First-principles data

Ca3Ga4Si2 (C2/m), (110) surface, 7.8 Å film by rMS-RPBEl -> workfunction 3.84 eV
CaNi₂F₆ (C2/m) by DD-RSH-CAM -> magnetic moment 0.44 μB/atom
RbAgZnSe₂ (C2/m), Ni incorporated on the Ag sublattice, sublattice concentration 1/6 by HSE -> theoretical energy gap between occupied and unoccupied states 2.331 eV, total spin moment per cell 1 μ_B, largest local magnetic moment (spin contribution) 1.000 μ_B
EuRu₂As₂, (101) slab, approx. thickness 8 Å, Sb instead of the outermost As by PBEsol+SOC -> theoretical E_gap 0.00 eV